Simulation summary

Formula, Symmetry, Case, Method, Result
Fe3Ag3O4 (iron silver oxide), R-3m, in the Ag3Au3O4 lattice, PET-OMat-S (machine-learned potential), lowest optical phonon at the zone centre (negative if imaginary) 18.10 cm⁻¹
BaSrLu2Se6 (barium strontium lutetium selenide), Cm, in the BaSrSc2Se6 lattice, DFT-PBEsol, lowest optical phonon at the zone centre (negative if imaginary) 48.88 cm⁻¹; mean electronic relative permittivity 7.702; long-wavelength refractive index (mean over directions) 2.775
Li2CdSnBr6 (lithium cadmium tin bromide), R3, +1.5% (10-10) biaxial strain, DFT-HSE06, lowest optical phonon at the zone centre (negative if imaginary) 42.45 cm⁻¹
Mg-Pd-Ag compound MgPd3Ag2, P-3m1, -, DFT-r2SCAN, lowest optical phonon at the zone centre (negative if imaginary) 86.55 cm⁻¹